Computed values

We ran rev-vdW-DF2 on Nb2WMo8 (space group C2/m) and found that its density of states within about 0.4 eV of the Fermi level is 0.546 states/eV per atom. We ran DFT-r2SCAN on CSnPb2 (space group Pmn21) and found that its density of states within about 0.4 eV of the Fermi level is 0.400 states/eV per atom. When substitutional In on the Zn site in AuCu3Zn4 (space group #123) (1/16 substitution) is calculated with DFT-HSE06 (remark: doubtful: it relaxed to a cell whose proportions differ from the given one's by over 8%), the density of states within about 0.4 eV of the Fermi level is 0.204 states/eV per atom. We ran DFT-r2SCAN on a neutral Zr antisite on the Hf site in HfN6Zr5 (space group #187) (48 atoms/cell) and found that its density of states within about 0.4 eV of the Fermi level is 0.244 states/eV per atom.